DFT results

Calculations on the reaction Co(CO)3(NO) → Co(CO)2(NO)* + CO* on bare Co(0001) (0.84 nm² cell) with r²SCAN+rVV10 yield a Co–C separation at the saddle point for the bond that breaks of 2.51 Å and a lower bound on ν_imag of the transition state of 75 cm⁻¹.
With r²SCAN+rVV10, we obtain for the reaction Co(CO)3(NO) → Co(CO)2(NO)* + CO* on Ru(0001) (clean surface) (1.01 nm² cell) (remark: the saddle may be that of another motion) a Co–C separation at the saddle point for the bond that breaks of 1.96 Å, a lower bound on ν_imag of the transition state of 43 cm⁻¹ and a zero-point correction to the activation energy measured from the separated reactants of -0.07 eV.